Calculated properties

According to B2GP-PLYP-D3(BJ)//ωB97X-D3(BJ), gaseous MoCl2(CO) (name: carbonyldichloromolybdenum) (remark: a ground state's spin is unsure) has a ΔE_elec(triplet − quintet) of -0.05 eV.
According to PBE0-D3(BJ)//ωB97X-D3(BJ), gaseous CoCl2(PH3)⁺ (quintet, cation of: dichloro(phosphine)cobalt) (remark: a ground state's spin is unsure) has a ΔE_elec(triplet − quintet) of 0.07 eV.
At the B2GP-PLYP-D3(BJ)//ωB97X-D3(BJ) level, gaseous Mo(allyl)(CO)⁺ (quintet, cation of: (allyl)(carbonyl)molybdenum) (remark: a ground state's spin is unsure) shows a ΔE_elec(triplet − quintet) of -0.03 eV.
According to r2SCAN-D4//ωB97X-D3(BJ), gaseous FeOCl2 (name: dichlorooxoiron) has a ΔE_elec(triplet − quintet) of 0.11 eV.
According to B2GP-PLYP-D3(BJ)//ωB97X-D3(BJ), gaseous Ru(NH3) (name: ammineruthenium) (remark: the triplet is spin-contaminated, so the true gap may differ much; a ground state's spin is unsure) has a ΔE_elec(triplet − quintet) of 0.05 eV.
According to B2GP-PLYP-D3(BJ)//ωB97X-D3(BJ), gaseous NbMe (name: methylniobium) (remark: the triplet is spin-contaminated, so the true gap may differ much) has a ΔE_elec(triplet − quintet) of 0.43 eV.
According to ωB97M-V//ωB97X-D3(BJ), gaseous RhCl2⁺ (quintet, cation of: rhodium dichloride) (remark: a ground state's spin is unsure) has a ΔE_elec(triplet − quintet) of -0.05 eV.
According to ωB97M-V//ωB97X-D3(BJ), gaseous MoCp(CO)⁻ (quintet, anion of: carbonyl(cyclopentadienyl)molybdenum) (remark: a ground state's spin is unsure) has a ΔE_elec(triplet − quintet) of 0.13 eV.
At the PBE0-D3(BJ)//ωB97X-D3(BJ) level, gaseous ReO⁻ (quintet, anion of: rhenium monoxide) (remark: the triplet is spin-contaminated, so the true gap may differ much) shows a ΔE_elec(triplet − quintet) of 0.45 eV.